Simulation summary

Within LAK on r2SCAN geometries, BAs (F-43m) at 3.12% Ge occupancy of the B site (1.1×10²¹ Ge atoms per cm³) (periodic dopants in the neutral charge state, lattice vectors of the r2SCAN-relaxed undoped host, spin-orbit effects omitted) (remark: the same calculation in HSE06 missed its lab check) is found to have a calculated energy gap change due to doping, between the band edges of host character of -0.086 eV.
Within r2SCAN+rVV10, one He atom in In$_2$O$_3$ (amorphous) (at rest in the lowest-energy site of one cell, centered 2.18 Å from the nearest atom of the pristine glass, shortest contact He–O 2.28 Å) (remark: a learned potential made the glass) is found to have an atoms-in-molecules (AIM) charge on helium of -0.04 e, a largest atomic displacement u$_{max}$ (glass atoms only) of 0.10 Å and a strain energy of the glass network of 0.03 eV.
Within ωB97M-V/SMD//B3LYP-D4, the second intermediate in the aqueous cleavage of the Si-Si bond of Si(OH)F-Si on an edge of a ten-atom cage cut from silicon and capped with H, as on a (100) face (a cluster model of silicon) by NH2O⁻ (3 further explicit waters, etchant at 1 mol/L, associative path; at this point: with the bond broken and a new group on the center) is found to have a partial charge on the central Si from IAO population analysis of 1.60 e and an IAO atomic charge on the departing Si atom of -0.39 e.
Within DD-PBE0 on HSE06 geometries, a substitutional Sc impurity at the Hf site adjacent to a substitutional Ta impurity at the Hf site ($\mathrm{Sc_{Hf}}$–$\mathrm{Ta_{Hf}}$) in ordered Hf$_{0.5}$Zr$_{0.5}$O$_2$ (Pc) (polar orthorhombic phase, Hf and Zr in alternate (001) planes, charge -1, spin 1/2, about C1 symmetry, nucleus: Zr with 7 O at 2.04 to 2.26 Å, 3.44 Å from the atom with the most spin) (remark: not checked against measurements; the sign means little, as η is near 1) is found to have a quadrupolar coupling constant of ⁹¹Zr of -17.8 MHz.
Within optB88-vdW//rev-vdW-DF2, the reaction Al(CH3CH(CH2)CH3)2(acac)* → Al(CH3CH(CH2)CH3)(acac)* + CH3CH(CH2)CH3* on Al-terminated NiAl(100) (acac: acetylacetonate) (remark: this method puts whole depositions too far uphill) is found to have a surface reaction energy ΔE, each adsorbate in its own cell of -0.73 eV.
An O atom (bonded to 2 In and 2 Zn; 3.30 Å from the defect) at interstitial H (charge -1; as H on metal; nearest metals Zn at 1.7 Å, Zn at 1.8 Å, Zn at 2.4 Å, Zn at 3.0 Å and Zn at 3.3 Å) in non-crystalline In-Zn oxide of metal composition In:Zn = 1:3 was studied in LAK on r2SCAN geometries (remark: such values missed their lab check; a learned potential made the glass; it may ionize in a larger cell; usually not the lowest form at this charge), where its C_Q(¹⁷O) equals 2.02 MHz.
Within HSE06 ΔSCF on r2SCAN geometries, a substitutional Ge impurity at the La site adjacent to an O interstitial ($\mathrm{Ge_{La}}$–$\mathrm{O_{i}}$) in hexagonal La$_2$O$_3$ (P$\bar{3}$m1) (charge -1, on the O site with 4 La at 2.37 to 2.45 Å, atom: O with 4 La at 2.30 to 2.63 Å and 3 O at 2.84 to 2.87 Å, part of the defect) (remark: such values missed their lab check) is found to have an O 1s core-level binding energy shift relative to the average over O sites in the perfect crystal of -0.13 eV.
Within r2SCAN-D4/SMD//B3LYP-D4, the Si etch reaction in which HF(aq) and H$_3$O⁺(aq) cleave the Si-Si bond of the model cluster Si(SiH$_3$)$_3$-SiH$_3$ (3 further explicit waters, etchant at 1 mol/L, its parts already together, an alternative to the lowest path found, dissociative path) (remark: this method missed its lab check) is found to have a largest free energy barrier at 25 °C measured from the reactants or any preceding minimum of 184.4 kJ mol⁻¹.
Br-doped wurtzite CdSe (P6₃mc) with Br on 2.78% of the Se sites (4.9×10²⁰ cm⁻³) (without spin-orbit coupling, r2SCAN+rVV10 cell size and shape kept as before doping, periodically spaced neutral dopants) was studied in LAK on r2SCAN geometries (remark: the same calculation in HSE06 missed its lab check), where its calculated energy gap change due to doping, between the band edges of host character equals -0.018 eV.
Cr on Ti's site in rutile TiO2 (P42/mnm) (charge +1, spin 1/2, about C1 symmetry, nucleus: O with 1 Cr at 1.62 Å and 2 Ti at 2.22 Å, 1.62 Å from the atom with the most spin) was studied in PBEsol on HSE06 geometries, where its ¹⁷O isotropic hyperfine coupling constant equals 4.89 MHz, its ¹⁷O anisotropic hfi parameter (A∥ − a)/2 equals 3.05 MHz, its e²qQ/h for ¹⁷O equals -0.78 MHz and its spin-up minus spin-down electron count in the atom's Voronoi cell equals -0.067 electrons.
Within PBE0-D3(BJ)/SMD//B3LYP-D4, aqueous W-O scission with HF as the etching species (WO$_2$(OH)-OWO$_2$OH cluster for WO$_3$) (2 additional explicit H₂O, etchant at 1 mol L⁻¹, path starting with binding of the new group at the metal center) (remark: this method missed its lab check; a lower path may exist; rough, as its top isn't a saddle; the metal has fewer neighbors than in many solids, so may react far more easily than its film; the metal may hold too few waters; ωB97M-V's barriers on metals are below measured ones; forms with a further bridge, which can be much lower, were left out) is found to have a largest free energy barrier at 25 °C measured from the reactants or any preceding minimum of 48.5 kJ mol⁻¹ and a base-10 logarithm of the per-bond Eyring rate in s⁻¹ at 25 °C and an etchant concentration of 1 mol L⁻¹ of 4.3.
An O atom (bonded to 3 Ga; 2.88 Å from the defect) at an O vacancy holding one H (charge -1; as H on metal; the missing O was bonded to 3 Ga; nearest metals Ga at 1.9 Å, Ga at 2.1 Å, Ga at 2.4 Å, Ga at 2.7 Å and Ga at 3.4 Å) in non-crystalline In-Ga oxide of metal composition In:Ga = 1:2 was studied in LAK on r2SCAN geometries (remark: such values missed their lab check; a learned potential made the glass; it may ionize in a larger cell; metals trap two of the electrons, and in HSE06 such forms are almost never as stable as charge +1), where its C_Q(¹⁷O) equals 5.31 MHz.
Within r2SCAN+rVV10, the reaction N2H4(g) → NH2* + NH2* (dissociative adsorption; NH2 goes to the Ga atom and NH2 to the N atom) at two top atoms that face each other across a trough (bare Ga and bare N) on clean (10$\bar{1}$0) face of GaN (surface supercell of 1.32 nm²) is found to have a N-Ga bond length of the newly formed bond in the product of 2.09 Å and a new N-N bond length in the product of 1.47 Å.
an MFM capacitor at V = 0 (film: Pca21 Hf$_{0.5}$Zr$_{0.5}$O$_2$ (001), both electrodes: IrO$_2$ (100) with O termination) (8 cation planes thick, ordered alloy, rutile IrO2 strained to fit the film, abrupt single-domain model, polarization counted from cubic fluorite, with 1/2 O added and 1/2 H added for each outermost cation at its top interface) was studied in RPBE on r2SCAN+rVV10 geometries (remark: not checked against measurements; sensitive to spin; such voltages were far off in lab checks, mostly with the wrong sign), where its top-minus-bottom electron barrier asymmetry at D = 0, expressed as a voltage equals 1.43 V.
Within rev-vdW-DF2//r2SCAN+rVV10, the reaction GaCl3(g) → GaCl2* + Cl* (dissociative adsorption; GaCl2 goes to the As atom and Cl to the Al atom) at two bonded surface atoms (bare Al and bare As) on AlAs(110) (clean surface) (simulation cell of area 1.36 nm²) (remark: r2SCAN+rVV10 missed its lab check on barriers; other bonds change too; the saddle may be that of another motion) is found to have an activation energy of the backward reaction of 0.21 eV.
A Si atom (bonded to 3 O and C, and to N of the surface) of intact adsorbed Si(nPr)(OMe)3 on clean TiN(100) surface (coverage 0.56 × 10¹⁴ cm⁻²) was studied in RPBE ΔSCF on r2SCAN+rVV10 geometries (remark: its lab check passed, but had no case like this; the hole is probably overscreened in this small cell), where its Si 2p3/2 binding energy (referenced to the Fermi level, calibrated to one measured line) equals 102.51 eV.
Within PBEsol on r2SCAN geometries, Zr diffusion via vacancies in HfB$_2$ (P6/mmm) (Hf sublattice, paired with V_Hf, rich limits at the elemental references or the onset of spontaneous vacancy formation, other compounds not considered) (remark: the same calculation in r2SCAN missed its lab check; may not be converged with the cell's size; diffusion in real samples may be far faster) is found to have a Q with thermal equilibrium vacancies (Hf-rich limit) of 11.84 eV and a Q with thermal equilibrium vacancies (B-rich limit) of 8.60 eV.
Within PBEsol + spin-orbit coupling + Landauer transport, the (305)/[010] STGB in C11b WSi$_2$ (remark: the same calculation in r2SCAN missed its lab check on pure metals' clean boundaries; a lower structure may exist; sensitive to the cell, as the crystal has few channels) is found to have a specific resistance (resistance × area) of 10.5 fΩ m², an average reflection probability R of 62.8 % and a Landauer conductance per unit cross-sectional area of 0.05952 ×10¹⁵ S/m².
Within HSE06-D3(BJ)//r2SCAN+rVV10, the reaction Ga(OCH3)2* + F* + CH3OH(g) → Ga(OCH3)3* + HF(g) at a top Ga atom (originally bonded to 6 F) on GaF$_3$ (01$\bar{1}$2) facet at its site of sixfold coordination (cell area 2.01 nm²) (remark: not checked against measurements; a state may be metastable) is found to have a reaction energy of the ligand's uptake of 0.42 eV.
Within r2SCAN meta-GGA, a Ga atom (bonded to 4 O; 3.96 Å from the defect) at an O vacancy (charge 0; the missing O was bonded to 3 Ga; nearest metals Ga at 1.9 Å, Ga at 2.2 Å, Ga at 2.4 Å, Ga at 2.6 Å and Ga at 3.9 Å) in amorphous In-Ga oxide (In:Ga = 1:5) (remark: such values missed their lab check; a learned potential made the glass) is found to have a ⁷¹Ga quadrupole coupling C_Q (eQV_zz/h) of 32.4 MHz and an electric-field-gradient (EFG) asymmetry η of 0.13.
A C atom (in C11H24HfN3; bonded to 3 H and N; C-N 1.47 Å; one of 2 alike) of reacted HfCp(NMe2)3 (turned into C11H24HfN3 (with H from the slab, on Hf and O)) on hydroxylated monoclinic HfO$_2$(001) surface (7.6 bridging OH/nm²) (coverage 0.95 × 10¹⁴ cm⁻²) was studied in r2SCAN ΔSCF on r2SCAN+rVV10 geometries (remark: not checked against measurements; other products may be lower), where its C 1s BE shift with respect to C attached to 3 H and one N in the free CpHf(NMe2)3 molecule equals -0.38 eV, its initial-state C 1s binding-energy shift vs. C bound to 3 H and N in gas-phase CpHf(NMe2)3 equals 0.74 eV and its final-state (relaxation) contribution to the C 1s binding-energy shift vs C bound to 3 H and one N in gaseous CpHf(NMe2)3 equals -1.12 eV.
Within r2SCAN+rVV10, the reaction H2O(g) → O(surface) + H2(g) on initially bare Ta(110), after adsorbing 1.1 O per nm² (0.92 nm² cell) (remark: this method missed its lab check) is found to have a mean ΔE$_{rxn}$ from zero up to this coverage of -2.86 eV.
Pb adatom on free-standing single-layer 1H-MoS$_2$ with a 21.8° tilt boundary of 5- and 7-fold rings containing Mo-Mo bonds was studied in RPBE on r2SCAN+rVV10 geometries (remark: not checked against measurements), where its E$_b$ for penetration through the sheet, from the landing site equals 4.81 eV.
The reaction Sn-O + H2 → Sn-H + H-O of one molecule with one Sn-O bond in SnO$_2$ (amorphous) (attack on Sn bonded to 6 O, cleaving one typical 2.03 Å bond to O that links 3 Sn, at 107° and 127° to that bond) was studied in PBE0-D3(BJ) on r2SCAN+rVV10 geometries (remark: a learned potential made the glass), where its calculated E$_g$(Γ) before the molecule arrives equals 3.02 eV and its calculated supercell band gap at Γ with the unreacted molecule nearby equals 3.13 eV.
Within r2SCAN meta-GGA, fcc Rh Σ7 (321)[$\bar{1}$11] symmetrical tilt boundary containing Ru (Rh substitutional site, 0.5 Å off the boundary plane, 1 solute/0.81 nm²) (remark: this method missed its lab check) is found to have a dopant or impurity segregation energy, bulk Rh substitutional site as zero (negative if trapped) of -0.05 eV.
an O vacancy with added NH near the interface of amorphous SiO$_2$ on amorphous InGaZnO$_4$ (6.4 Å from interface 1 on the amorphous InGaZnO$_4$ side) was studied in TASK (remark: one site in one model; the glass itself may hold the carrier; the passivant doesn't stay bonded at the defect; a nearby site is lower; a lower state of another sort isn't counted; includes a wider rearrangement of the stack; an unsure charge correction; the same calculation in HSE06 missed its lab check), where its E(+6/+3) − E$_V$, with E$_V$ of amorphous InGaZnO$_4$ equals 0.45 eV.
Pt randomly substituted for Cu in Cu (Fm$\bar{3}$m) (N$_{defects}$/N$_{sites}$ = 12.0/100, static ions, directional average) was studied in r2SCAN + Kubo-Greenwood on PBEsol geometries (remark: spin-orbit coupling, which is left out, would probably raise it), where its ρ$_0$ equals 16.6 μΩ-cm and its residual resistivity per unit defect concentration equals 1.4 μΩ cm per % of sites.
Within optB88-vdW//rev-vdW-DF2, the reaction Ni(CH2CHCH2)(Cp)* → Ni(cyclo[CCHCHCHCH])(CH2CHCH2)* + H* on Ni-terminated δ-Ni2Si(100) (axes b < a < c) (remark: the same calculation in rev-vdW-DF2 missed its lab check; an adsorbate's ring lies on the surface, and has nearly left its metal; close to its periodic image, so may depend on the cell's size; the barrier may be too low, as DFT didn't follow the whole path) is found to have a barrier height from the adsorbed reactant to the transition state of 1.50 eV.
the silylation Pt(CH$_3$)$_2$(cod) + SiHCl$_3$ = Pt(SiCl$_3$)(CH$_3$)(cod) + CH$_4$, gas phase (cod: 1,5-cyclooctadiene) was studied in ωB97M-V//ωB97X-D3(BJ), where its κ$_{Eckart}$ (highest TS, 100 °C) equals 1, its κ$_{Eckart}$ (highest TS, 200 °C) equals 1, its κ$_{Eckart}$ (highest TS, 300 °C) equals 1 and its κ$_{Eckart}$ (highest TS, 400 °C) equals 1.
The etch step (*Si)2(*SiH)Si• + CF4(g) → (*Si)2(*SiH)SiF + CF3(g) (the dangling bond taking F from CF4) on (2×1) Si(100) with one hydrogen atom chemisorbed on each atom of the surface dimers (in-plane cell area of 1.18 nm²) was studied in transition-state theory on r2SCAN+rVV10 (remark: this method missed its lab check on barriers; semilocal DFT tends to lower or remove radicals' barriers), where its log₁₀ of the barrier-crossing rate (s⁻¹ per free site) from the gas phase at 25 °C and 1 Torr equals -16.0, its log₁₀ of the barrier-crossing rate (s⁻¹ per free site) from the gas phase at 250 °C and 1 Torr equals -7.6, its log₁₀ of the barrier-crossing rate (s⁻¹ per free site) from the gas phase at 600 °C and 1 Torr equals -2.9, its log base 10 of the per-second reaction rate constant of the adsorbed species at 25 °C equals -8.6 and its log base 10 of the per-second reaction rate constant of the adsorbed species at 250 °C equals 0.6.
the fifth transition state in the aqueous cleavage of the Si-O bond of SiF3-OSi(OH)3 (a cluster model of SiO2) by H3PO4 (4 further explicit waters, etchant at 1 mol/L, associative path; at this point: Si-O breaks) was studied in B3LYP-D4/C-PCM (remark: the vibrations don't confirm a saddle), where its Si-O bond distance (bond to the leaving group) equals 2.802 Å and its magnitude of the imaginary frequency ν‡ equals 22 1/cm.
a parallel-plate capacitor of wurtzite-type AlN(0001) with both W(110) plates grounded (8 cation planes thick, bcc W strained to fit the film, abrupt single-domain model, polarized from bottom to top, with one N vacancy in the layer of cation plane 6 from the bottom, one per 42 Å², neutral cell, planes counted from the interface that the polarization points away from) was studied in r2SCAN+rVV10 (remark: not checked against measurements), where its LDOS at E$_F$ (cation plane 1) equals 0.012 per eV per cation, its LDOS at E$_F$ (cation plane 2) equals 0.00099 per eV per cation, its LDOS at E$_F$ (cation plane 3) equals 0.00012 per eV per cation, its LDOS at E$_F$ (cation plane 4) equals 3.9e-05 per eV per cation, its LDOS at E$_F$ (cation plane 5) equals 0.00014 per eV per cation and its LDOS at E$_F$ (cation plane 6) equals 0.00067 per eV per cation.